Q: What does r²SCAN with hybrid band edges give for amorphous Sc0.6Y0.4O1.5 on 4H-SiC (remark: a learned potential made the glass)?
A: The valence band offset (hole barrier) is 2.306 eV.

Q: What does r²SCAN+rVV10 give for I4/mmm Ba2ZrS4(110) on Fd-3m La2Hf2O7(110)?
A: The work of separation per unit area is 0.67 J/m^2, the shortest film–substrate distance is 1.99 Å and the interfacial dipole energy is 1.43 eV.

Q: What does r²SCAN with HSE06 band edges give for the La₅Si₃/Si(001) interface, with P segregation (remark: this method failed its lab check)?
A: The Ec − EF at the interface is 0.22 eV and the EF − Ev at the interface is 0.90 eV.

Q: What does r²SCAN+rVV10 give for Hf₃Si₂(100) (P4/mbm) on SrO(100) (Fm3̄m) (remark: this method failed a lab check: work of separation)?
A: The work of separation per unit area is 2.00 J/m^2.